Computed values

Crystal	Space group	Case	Method	Remark	Theoretical band gap [eV]	measured
Sn3S3Se2Te	P3m1, no. 156	-	HSE03	-	0.00	-
CoPtPd2	I-4m2, no. 119	-	HSE	-	0.00	-
fluorite-type SrCl2	-	-	HSE06+D3	-	6.64	band gap 7.5 eV
Sn2Se3Te	P-6m2, no. 187	in the Ti2Se3Te lattice	r²SCAN	-	0.00	-
ScZr2As	Cmcm, no. 63	-	WC	-	0.00	-
Zr2SnSSe5	Cm, no. 8	+1.6% biaxial strain in (001), no Poisson relaxation	r2SCAN+D3(BJ)	doubtful: the gap is so narrow that the bands may be crossed or inverted	0.14	-
CdCN2	R-3m	+1.2% shear strain between [11-20] and [0001]	HSE	-	3.61	-
Fr2AsOF5	I4mm	at 6 GPa	r2SCAN+D3(BJ)	-	3.87	-
La3Sc2In2N7	I4/mmm, no. 139	in the Y3Sc2In2N7 lattice	HSE	-	0.00	-
TaTi2O6	P-31m	P-31m order with 67% unlike pairs	MGGAC	-	0.00	-
Pb4SSe3	R-3m, no. 166	in the Ba4SSe3 lattice	LDA	-	0.73	-
MnCuSn	Pnma, no. 62	-	r²SCAN	-	0.00	-